SevenNet-l3i5 (machine-learned potential) gives a neutral Sc vacancy (next to 2 Al, 4 In and 6 Sc) in Sc5In2Al (space group I4/mmm) (32-atom cell, from the pure elements) a formation enthalpy of 1.33 eV. r2SCAN+rVV10 predicts that Pt substituting for Fe in FeGe2 (space group I4/mcm) (1 in 8) has a density of states within about 0.4 eV of the Fermi energy of 0.431 states/eV per atom, a spin polarization near E_F of -16.45 %, a total spin magnetic moment of the cell of 10.72 μ_B and a highest spin moment of any atom of 2.235 μ_B. r2SCAN-L gives a neutral N interstitial in HfCrAl4 (space group Pmma) (24-atom cell) a density of states within about 0.4 eV of the Fermi energy of 0.453 states/eV per atom, a spin polarization near E_F of -12.57 %, a total spin magnetic moment of the cell of 4.934 μ_B and a highest spin moment of any atom of 1.379 μ_B. DFT-HSE06 predicts that LiFeSi2O6 (space group C2/c) (remark: not the ground state; doubtful: two programs disagree under PBEsol) has a calculated bandgap of 3.99 eV. DFT-r2SCAN gives NbMoPt4(110) surface (space group No. 47) (film thickness 9.1 Å) a calculated bandgap of 0.00 eV. DFT-r2SCAN predicts that a neutral missing Sr atom in Sr2In3 (space group No. 43) (supercell size: 30 atoms) has a density of states within about 0.4 eV of the Fermi energy of 0.566 states/eV per atom. DFT-PBEsol predicts that ordered RhIn0.2Al0.8 (space group No. 123) (remark: without LO-TO splitting) has a highest phonon wavenumber at q = 0 (without LO–TO splitting) of 404 cm-1. DFT-HSE06 gives Hf4Zn2In5 (space group No. 10) a V/N of 20.6 A^3/atom. rev-vdW-DF2 predicts that Bi substituting for Te (site 2 of 3) in Hf2NbS3Te3 (space group P3m1) (1 in 12) (remark: doubtful: it includes the strain energy of another functional's geometry) has a ΔE_sub of 1.29 eV. DFT-HSE06 gives Cd substituting for Al in ZrRuAl (space group P31m) (1 in 9) a density of states within about 0.4 eV of the Fermi energy of 0.559 states/eV per atom. DFT-PBEsol predicts that YZr4Ru5 (space group No. 123) has a V/N of 17.3 A^3/atom. DFT-r2SCAN predicts that KBaHgSb (space group No. 216) has a calculated widest DOS gap near the Fermi level E_F of 1.107 eV and a calculated energy gap between occupied and unoccupied states of 1.107 eV. optB88-vdW gives substitutional Ag on the Ru site in CsCl-type RuSi (1-in-16 replacement) a density of states within about 0.4 eV of the Fermi energy of 0.286 states/eV per atom. DFT-r2SCAN gives MgNbRuIr (space group No. 216) a lattice parameter a of 6.245 Å. vdW-DF-C09 predicts that Ru2Ir2Co5Pt (space group C2/m) has a density of states within about 0.4 eV of the Fermi energy of 1.408 states/eV per atom, a spin polarization near E_F of -10.08 % and a highest spin moment of any atom of 1.436 μ_B. DFT-r2SCAN predicts that substitutional Mn on the Ru site in RuSn2 (space group No. 140) (1-in-8 replacement) has a lattice parameter a of 6.463 Å, a cell parameter along the c axis of 5.699 Å, an average of the 10 shortest interatomic distances from the doping site of 2.864 Å and a relative change in volume per atom of 1.313 %. DFT-r2SCAN gives LiTlHgTe2 (space group No. 12) an enthalpy of formation of -0.53 eV per atom. HISS predicts that the (110) surface of YbPtSb (space group F-43m) (11.5 Å film) has a WF of 3.78 eV. DFT-r2SCAN predicts that a neutral Ga vacancy (2-fold site) in BaCo2Ga9 (space group P6/mmm) (24-atom cell) has a density of states within about 0.4 eV of the Fermi energy of 0.405 states/eV per atom. DFT-PBEsol predicts that a neutral C interstitial defect in Au2Cu2Sn3Bi (space group No. 156) (supercell size: 32 atoms) has a density of states within about 0.4 eV of the Fermi energy of 0.392 states/eV per atom. revTPSS predicts that Ti6SiC2 (space group P-6) has a density of states within about 0.4 eV of the Fermi energy of 0.630 states/eV per atom. PET-OMAD-S (machine-learned potential) predicts that Rb2MgI4 (space group I4/mmm) has an enthalpy of formation of -1.42 eV per atom. MACE-MPA-0 (machine-learned potential) predicts that HfNi2As2 (space group No. 164) has an enthalpy of formation of -0.60 eV per atom. PBEsol+DMFT predicts that Ir5Co4(110) surface (space group No. 139) (film thickness 11.0 Å) (remark: not the ground state) has a largest long-lived d-shell local moment in the paramagnetic state of 1.052 μ_B, a largest instantaneous d-shell magnetic moment of 1.740 μ_B and a quasiparticle mass renormalization of 1.906.